| Compound | System | Theory | Remark | Result |
|---|---|---|---|---|
| amorphous InZnO_x (In/Zn = 5/1) | O atom (neighbours In at 2.10 Å (which has 5 O), In at 2.16 Å (6 O), In at 2.23 Å (6 O), In at 2.38 Å (6 O)), quenched configuration 7, free of defects, after an energy-lowering rearrangement, broadening width 1 eV, measured ZnO peak used as the energy calibration standard | r2SCAN with half a core hole | such values missed their lab check; a learned potential made the glass | E<sub>onset</sub> (O K-edge, σ = 0.25 Mb) 531.19 eV; normalized first moment of the O K-edge XAS spectrum over 528–548 eV 538.27 eV; location of the 1st of 3 maxima in the O K-edge absorption cross-section 533.4 eV; position of the 2nd of 3 oxygen K-edge absorption peaks 535.8 eV; energy position of peak 3 of 3 in the O K-edge absorption spectrum 539.6 eV |
| glassy In<sub>2</sub>O<sub>3</sub> | O atom (neighbours In at 2.06 Å (which has 5 O), In at 2.08 Å (5 O), In at 2.08 Å (5 O); 2.52 Å from the defect) at an O vacancy (charge +2; the missing O was bonded to 4 In; nearest metals In at 2.4 Å, In at 2.4 Å, In at 2.4 Å, In at 2.5 Å and In at 3.1 Å), broadened by 1 eV, energy scale aligned to the experimental peak of ZnO | r2SCAN with a full core hole | such values missed their lab check; a learned potential made the glass | E<sub>onset</sub> (O K-edge, σ = 0.25 Mb) 531.26 eV; normalized first moment of the O K-edge XAS spectrum over 528–548 eV 538.72 eV; location of the 1st of 5 maxima in the O K-edge absorption cross-section 533.0 eV; position of the 2nd of 5 oxygen K-edge absorption peaks 536.3 eV; energy position of peak 3 of 5 in the O K-edge absorption spectrum 537.7 eV; X-ray absorption peak energy E<sub>p</sub> (O K edge, 4th of 5 peaks) 540.9 eV |
| amorphous InZnO_x (In/Zn = 1/1) | O atom (of those within 4 Å) whose 1s level changes most at an O vacancy (charge 0) | r2SCAN with a full core hole | such values missed their lab check; a learned potential made the glass; some sites may ionize in a larger cell; some sites aren't minima in HSE06; some sites include a lasting rearrangement of the glass | onset energy of oxygen K-shell absorption (0.25 Mb crossing, 1 eV spectral broadening, calibrated with the measured ZnO peak, average of the 7 atoms with bonds to 1 In and 3 Zn) 531.82 eV; center of gravity of the O K-edge absorption from 528 to 548 eV (mean of 25 sites, 1 eV broadening, energy scale calibrated to the measured ZnO peak) 538.38 eV; centroid energy E<sub>c</sub> of the O K-edge X-ray absorption spectrum (integration window 528–548 eV, 1 eV broadening, measured ZnO peak as energy calibrant, smallest value for 25 sites) 537.92 eV; spectral centre of mass of the O K-edge absorption (528 to 548 eV, 1 eV smearing, calibrated using the measured peak of ZnO, maximum among 25 sites) 538.79 eV; 1σ(E<sub>centroid</sub>) for O K-edge XAS over 25 sites 0.23 eV; O K-edge XAS centroid (528–548 eV, 1 eV broadening, calibrated to the measured ZnO peak), averaged over the 10 sites bonded to 2 In and 2 Zn 538.30 eV |
| low-density amorphous structure of InGaZnO<sub>4</sub> at 5.53 grams per cubic centimetre | O atom (neighbours Ga at 1.83 Å (which has 5 O), In at 2.12 Å (6 O), In at 2.13 Å (5 O)), non-defective cell, melt-quench realization 6, spectrum broadened by 1 eV, photon energies calibrated using the experimental ZnO peak | LAK with a full core hole on r2SCAN geometries | such values missed their lab check; a learned potential made the glass | E<sub>onset</sub> (O K-edge, σ = 0.25 Mb) 531.97 eV; normalized first moment of the O K-edge XAS spectrum over 528–548 eV 538.49 eV; location of the 1st of 2 maxima in the O K-edge absorption cross-section 534.5 eV; position of the 2nd of 2 oxygen K-edge absorption peaks 538.2 eV |
| amorphous InZnO_x (In/Zn = 1/2) | O atom (of a hydroxyl; neighbours Zn at 1.95 Å (which has 4 O), Zn at 1.99 Å (4 O), Zn at 2.04 Å (4 O); H at 1.030 Å; 1.03 Å from the defect) at interstitial H (charge +1; as a hydroxyl; nearest metals Zn at 2.4 Å, Zn at 2.6 Å, Zn at 2.6 Å, Zn at 2.6 Å and Zn at 2.7 Å), broadened by 1 eV, energy scale aligned to the experimental peak of ZnO | r2SCAN with a full core hole | such values missed their lab check; a learned potential made the glass; the structure isn't a minimum in HSE06 | E<sub>onset</sub> (O K-edge, σ = 0.25 Mb) 533.47 eV; normalized first moment of the O K-edge XAS spectrum over 528–548 eV 539.93 eV; location of the 1st of 3 maxima in the O K-edge absorption cross-section 535.6 eV; position of the 2nd of 3 oxygen K-edge absorption peaks 540.3 eV; energy position of peak 3 of 3 in the O K-edge absorption spectrum 543.2 eV |
| amorphous In-Ga oxide (In:Ga = 2:1) | O atom (neighbours Ga at 2.03 Å (which has 6 O), Ga at 2.03 Å (5 O), In at 2.21 Å (6 O), In at 2.21 Å (6 O)), defect-free, quenched sample 2, 1 eV broadening, energy scale calibrated to ZnO's measured peak | r2SCAN with a full core hole | such values missed their lab check; a learned potential made the glass | E<sub>onset</sub> (O K-edge, σ = 0.25 Mb) 531.94 eV; normalized first moment of the O K-edge XAS spectrum over 528–548 eV 538.71 eV; location of the 1st of 3 maxima in the O K-edge absorption cross-section 534.7 eV; position of the 2nd of 3 oxygen K-edge absorption peaks 538.8 eV; energy position of peak 3 of 3 in the O K-edge absorption spectrum 540.8 eV |
| amorphous mixed oxide of indium, gallium and zinc in the atomic proportions 4:1:1 | O atom (neighbours Ga at 1.84 Å (which has 5 O), In at 2.09 Å (5 O), In at 2.17 Å (6 O)), non-defective cell, melt-quench realization 6, spectrum broadened by 1 eV, photon energies calibrated using the experimental ZnO peak | r2SCAN with half a core hole | such values missed their lab check; a learned potential made the glass | E<sub>onset</sub> (O K-edge, σ = 0.25 Mb) 531.78 eV; normalized first moment of the O K-edge XAS spectrum over 528–548 eV 538.67 eV; location of the 1st of 2 maxima in the O K-edge absorption cross-section 533.9 eV; position of the 2nd of 2 oxygen K-edge absorption peaks 539.1 eV |
| amorphous mixed oxide of indium, gallium and zinc in the atomic proportions 5:1:6 | O atom (neighbours Zn at 1.94 Å (which has 4 O), Zn at 2.08 Å (5 O), In at 2.12 Å (6 O)), non-defective cell, melt-quench realization 7, spectrum broadened by 1 eV, photon energies calibrated using the experimental ZnO peak | r2SCAN with a full core hole | such values missed their lab check; a learned potential made the glass | E<sub>onset</sub> (O K-edge, σ = 0.25 Mb) 531.56 eV; normalized first moment of the O K-edge XAS spectrum over 528–548 eV 538.27 eV; location of the 1st of 4 maxima in the O K-edge absorption cross-section 533.6 eV; position of the 2nd of 4 oxygen K-edge absorption peaks 537.4 eV; energy position of peak 3 of 4 in the O K-edge absorption spectrum 539.7 eV; X-ray absorption peak energy E<sub>p</sub> (O K edge, 4th of 4 peaks) 546.8 eV |
| amorphous mixed oxide of indium, gallium and zinc in the atomic proportions 10:1:1 | random O atom, defect-free | r2SCAN with a full core hole | such values missed their lab check; a learned potential made the glass | photon energy at which the O K-edge absorption cross-section rises to 0.25 Mb (mean of 56 sites, 1 eV broadening, calibrated on the experimental ZnO peak) 531.51 eV; minimum O K-edge absorption onset over 56 sites (cross-section threshold 0.25 Mb, 1 eV broadening, calibrated to the measured ZnO peak) 530.87 eV; highest O K-edge XAS onset energy among 56 sites (at a cross section of 0.25 Mb, broadened by 1 eV, aligned to the experimental ZnO peak) 532.33 eV; variability (1 SD) of the O K-edge absorption threshold across 56 sites 0.37 eV; onset energy of oxygen K-shell absorption (0.25 Mb crossing, 1 eV spectral broadening, calibrated with the measured ZnO peak, average of the 5 atoms with bonds to 2 In and 1 Ga) 531.58 eV; onset energy of oxygen K-shell absorption (0.25 Mb crossing, 1 eV spectral broadening, calibrated with the measured ZnO peak, average of the 3 atoms with bonds to 2 In and 1 Zn) 531.08 eV |
| amorphous In-Ga-Zn oxide (In:Ga:Zn = 3:2:1) | O atom (neighbours Ga at 1.82 Å (which has 4 O), In at 2.08 Å (6 O), In at 2.14 Å (6 O)), defect-free, quenched sample 1, 1 eV broadening, energy scale calibrated to ZnO's measured peak | r2SCAN with a full core hole | such values missed their lab check; a learned potential made the glass | E<sub>onset</sub> (O K-edge, σ = 0.25 Mb) 531.82 eV; normalized first moment of the O K-edge XAS spectrum over 528–548 eV 538.50 eV; location of the 1st of 4 maxima in the O K-edge absorption cross-section 534.3 eV; position of the 2nd of 4 oxygen K-edge absorption peaks 536.1 eV; energy position of peak 3 of 4 in the O K-edge absorption spectrum 539.3 eV; X-ray absorption peak energy E<sub>p</sub> (O K edge, 4th of 4 peaks) 546.6 eV |
| amorphous Ga-Zn oxide (Ga:Zn = 2:1) | O atom (neighbours Ga at 1.86 Å (which has 4 O), Ga at 1.86 Å (4 O), Ga at 2.04 Å (5 O)), defect-free, quenched sample 7, 1 eV broadening, energy scale calibrated to ZnO's measured peak | r2SCAN with half a core hole | such values missed their lab check; a learned potential made the glass | E<sub>onset</sub> (O K-edge, σ = 0.25 Mb) 532.65 eV; normalized first moment of the O K-edge XAS spectrum over 528–548 eV 539.12 eV; location of the 1st of 2 maxima in the O K-edge absorption cross-section 536.1 eV; position of the 2nd of 2 oxygen K-edge absorption peaks 538.3 eV |
| amorphous InGaO_x (In/Ga = 1/2) | O atom (of a hydroxyl; neighbours Ga at 1.86 Å (which has 4 O), Ga at 1.88 Å (5 O); H at 0.994 Å; 0.99 Å from the defect) at interstitial H (charge +1; as a hydroxyl; nearest metals Ga at 2.5 Å, Ga at 2.6 Å, Ga at 2.8 Å, Ga at 2.9 Å and In at 3.1 Å), broadened by 1 eV, energy scale aligned to the experimental peak of ZnO | r2SCAN with half a core hole | such values missed their lab check; a learned potential made the glass; includes a lasting rearrangement of the glass | E<sub>onset</sub> (O K-edge, σ = 0.25 Mb) 534.71 eV; normalized first moment of the O K-edge XAS spectrum over 528–548 eV 540.73 eV; location of the 1st of 3 maxima in the O K-edge absorption cross-section 536.6 eV; position of the 2nd of 3 oxygen K-edge absorption peaks 539.8 eV; energy position of peak 3 of 3 in the O K-edge absorption spectrum 541.9 eV |
| amorphous GaZnO_x (Ga/Zn = 1/5) | O atom (neighbours Ga at 1.91 Å (which has 4 O), Zn at 1.97 Å (4 O), Zn at 2.03 Å (4 O), Zn at 2.03 Å (4 O)), non-defective cell, melt-quench realization 1, spectrum broadened by 1 eV, photon energies calibrated using the experimental ZnO peak | r2SCAN with half a core hole | such values missed their lab check; a learned potential made the glass | E<sub>onset</sub> (O K-edge, σ = 0.25 Mb) 532.57 eV; normalized first moment of the O K-edge XAS spectrum over 528–548 eV 538.75 eV; photon energy at the only peak of the oxygen K-edge X-ray absorption spectrum 537.8 eV |
| amorphous GaZnO_x (Ga/Zn = 5/1) | O atom (neighbours Ga at 1.85 Å (which has 4 O), Ga at 1.87 Å (4 O), Ga at 2.03 Å (4 O); 2.97 Å from the defect) at an O vacancy (charge +2; the missing O was bonded to 3 Ga and 1 Zn; nearest metals Ga at 1.9 Å, Zn at 2.4 Å, Ga at 2.4 Å, Ga at 2.5 Å and Ga at 3.2 Å), broadened by 1 eV, energy scale aligned to the experimental peak of ZnO | r2SCAN with a full core hole | such values missed their lab check; a learned potential made the glass | E<sub>onset</sub> (O K-edge, σ = 0.25 Mb) 532.13 eV; normalized first moment of the O K-edge XAS spectrum over 528–548 eV 539.03 eV; location of the 1st of 5 maxima in the O K-edge absorption cross-section 533.1 eV; position of the 2nd of 5 oxygen K-edge absorption peaks 537.1 eV; energy position of peak 3 of 5 in the O K-edge absorption spectrum 541.0 eV; X-ray absorption peak energy E<sub>p</sub> (O K edge, 4th of 5 peaks) 542.9 eV |
| amorphous InZnO_x (In/Zn = 1/5) | O atom (neighbours Zn at 2.02 Å (which has 4 O), Zn at 2.06 Å (4 O), Zn at 2.07 Å (4 O), Zn at 2.11 Å (4 O), Zn at 2.16 Å (5 O)), non-defective cell, melt-quench realization 5, spectrum broadened by 1 eV, photon energies calibrated using the experimental ZnO peak | r2SCAN with half a core hole | such values missed their lab check; a learned potential made the glass | E<sub>onset</sub> (O K-edge, σ = 0.25 Mb) 532.24 eV; normalized first moment of the O K-edge XAS spectrum over 528–548 eV 538.55 eV; location of the 1st of 2 maxima in the O K-edge absorption cross-section 535.6 eV; position of the 2nd of 2 oxygen K-edge absorption peaks 544.5 eV |
| amorphous GaZnO_x (Ga/Zn = 1/1) | O atom (neighbours Ga at 1.79 Å (which has 4 O), Zn at 1.94 Å (5 O), Zn at 1.95 Å (4 O)), non-defective cell, melt-quench realization 2, spectrum broadened by 1 eV, photon energies calibrated using the experimental ZnO peak | r2SCAN with a full core hole | such values missed their lab check; a learned potential made the glass | E<sub>onset</sub> (O K-edge, σ = 0.25 Mb) 532.08 eV; normalized first moment of the O K-edge XAS spectrum over 528–548 eV 538.60 eV; location of the 1st of 2 maxima in the O K-edge absorption cross-section 535.6 eV; position of the 2nd of 2 oxygen K-edge absorption peaks 543.6 eV |
| amorphous In-Ga-Zn oxide (In:Ga:Zn = 2:1:3) | O atom (neighbours Zn at 1.93 Å (which has 4 O), Zn at 1.95 Å (5 O), In at 2.05 Å (5 O)), defect-free, quenched sample 4, 1 eV broadening, energy scale calibrated to ZnO's measured peak | r2SCAN with a full core hole | such values missed their lab check; a learned potential made the glass | E<sub>onset</sub> (O K-edge, σ = 0.25 Mb) 531.52 eV; normalized first moment of the O K-edge XAS spectrum over 528–548 eV 538.25 eV; location of the 1st of 3 maxima in the O K-edge absorption cross-section 534.6 eV; position of the 2nd of 3 oxygen K-edge absorption peaks 536.8 eV; energy position of peak 3 of 3 in the O K-edge absorption spectrum 540.0 eV |
| amorphous GaZnO_x (Ga/Zn = 1/2) | O atom (neighbours Zn at 1.92 Å (which has 4 O), Zn at 1.93 Å (4 O), Zn at 1.95 Å (5 O), Zn at 2.07 Å (5 O)), non-defective cell, melt-quench realization 6, spectrum broadened by 1 eV, photon energies calibrated using the experimental ZnO peak | r2SCAN with a full core hole | such values missed their lab check; a learned potential made the glass | E<sub>onset</sub> (O K-edge, σ = 0.25 Mb) 532.17 eV; normalized first moment of the O K-edge XAS spectrum over 528–548 eV 538.82 eV; location of the 1st of 3 maxima in the O K-edge absorption cross-section 534.4 eV; position of the 2nd of 3 oxygen K-edge absorption peaks 537.7 eV; energy position of peak 3 of 3 in the O K-edge absorption spectrum 543.4 eV |
| amorphous In-Ga-Zn oxide (In:Ga:Zn = 2:3:1) | O atom (neighbours In at 2.08 Å (which has 5 O), In at 2.08 Å (6 O), Zn at 2.15 Å (5 O), In at 2.50 Å (5 O); 3.76 Å from the defect) at an O vacancy (charge 0; the missing O was bonded to 3 In and 1 Ga; nearest metals In at 1.7 Å, In at 2.3 Å, Ga at 2.5 Å, Ga at 2.8 Å and In at 2.8 Å), 1 eV broadening, energy scale calibrated to ZnO's measured peak | r2SCAN with half a core hole | such values missed their lab check; a learned potential made the glass | E<sub>onset</sub> (O K-edge, σ = 0.25 Mb) 530.48 eV; normalized first moment of the O K-edge XAS spectrum over 528–548 eV 538.19 eV; location of the 1st of 3 maxima in the O K-edge absorption cross-section 533.6 eV; position of the 2nd of 3 oxygen K-edge absorption peaks 538.8 eV; energy position of peak 3 of 3 in the O K-edge absorption spectrum 545.5 eV |
| amorphous In-Ga-Zn oxide (In:Ga:Zn = 2:1:1) | O atom (neighbours In at 2.02 Å (which has 5 O), In at 2.06 Å (6 O), In at 2.12 Å (6 O)), defect-free, quenched sample 6, 1 eV broadening, energy scale calibrated to ZnO's measured peak | r2SCAN with half a core hole | such values missed their lab check; a learned potential made the glass | E<sub>onset</sub> (O K-edge, σ = 0.25 Mb) 530.97 eV; normalized first moment of the O K-edge XAS spectrum over 528–548 eV 538.77 eV; location of the 1st of 4 maxima in the O K-edge absorption cross-section 532.7 eV; position of the 2nd of 4 oxygen K-edge absorption peaks 534.6 eV; energy position of peak 3 of 4 in the O K-edge absorption spectrum 540.0 eV; X-ray absorption peak energy E<sub>p</sub> (O K edge, 4th of 4 peaks) 544.3 eV |
| amorphous InGaO_x (In/Ga = 3/1) | O atom (of a hydroxyl; neighbours Ga at 2.00 Å (which has 6 O), In at 2.14 Å (6 O); H at 0.979 Å; 0.98 Å from the defect) at interstitial H (charge +1; as a hydroxyl; nearest metals Ga at 2.5 Å, In at 2.5 Å, Ga at 2.7 Å, In at 2.7 Å and Ga at 3.0 Å), broadened by 1 eV, energy scale aligned to the experimental peak of ZnO | r2SCAN with a full core hole | such values missed their lab check; a learned potential made the glass; includes a lasting rearrangement of the glass | E<sub>onset</sub> (O K-edge, σ = 0.25 Mb) 533.04 eV; normalized first moment of the O K-edge XAS spectrum over 528–548 eV 539.21 eV; location of the 1st of 2 maxima in the O K-edge absorption cross-section 537.6 eV; position of the 2nd of 2 oxygen K-edge absorption peaks 540.1 eV |
| amorphous InGaO_x (In/Ga = 1/5) | O atom (neighbours Ga at 1.81 Å (which has 5 O), Ga at 1.84 Å (4 O), Ga at 2.31 Å (6 O)), non-defective cell, melt-quench realization 2, spectrum broadened by 1 eV, photon energies calibrated using the experimental ZnO peak | r2SCAN with a full core hole | such values missed their lab check; a learned potential made the glass | E<sub>onset</sub> (O K-edge, σ = 0.25 Mb) 531.83 eV; normalized first moment of the O K-edge XAS spectrum over 528–548 eV 538.65 eV; location of the 1st of 2 maxima in the O K-edge absorption cross-section 536.1 eV; position of the 2nd of 2 oxygen K-edge absorption peaks 537.6 eV |
| amorphous mixed oxide of indium, gallium and zinc in the atomic proportions 3:1:1 | O atom (neighbours Ga at 1.85 Å (which has 4 O), In at 2.07 Å (6 O), In at 2.14 Å (6 O)), non-defective cell, melt-quench realization 5, spectrum broadened by 1 eV, photon energies calibrated using the experimental ZnO peak | r2SCAN with a full core hole | such values missed their lab check; a learned potential made the glass | E<sub>onset</sub> (O K-edge, σ = 0.25 Mb) 531.96 eV; normalized first moment of the O K-edge XAS spectrum over 528–548 eV 538.33 eV; location of the 1st of 2 maxima in the O K-edge absorption cross-section 534.7 eV; position of the 2nd of 2 oxygen K-edge absorption peaks 538.5 eV |
| amorphous mixed oxide of indium, gallium and zinc in the atomic proportions 1:2:1 | O atom (neighbours Ga at 1.83 Å (which has 4 O), Zn at 1.97 Å (5 O), In at 2.05 Å (5 O); 3.6 Å from the defect) at an O vacancy (charge 0; the missing O was bonded to 2 Ga and 2 Zn; nearest metals Ga at 1.3 Å, Zn at 1.8 Å, Zn at 2.0 Å, Ga at 2.4 Å and Ga at 3.2 Å), broadened by 1 eV, energy scale aligned to the experimental peak of ZnO | LAK with a full core hole on r2SCAN geometries | such values missed their lab check; a learned potential made the glass; includes a lasting rearrangement of the glass | E<sub>onset</sub> (O K-edge, σ = 0.25 Mb) 532.23 eV; normalized first moment of the O K-edge XAS spectrum over 528–548 eV 538.41 eV; location of the 1st of 4 maxima in the O K-edge absorption cross-section 533.7 eV; position of the 2nd of 4 oxygen K-edge absorption peaks 536.7 eV; energy position of peak 3 of 4 in the O K-edge absorption spectrum 540.3 eV; X-ray absorption peak energy E<sub>p</sub> (O K edge, 4th of 4 peaks) 546.2 eV |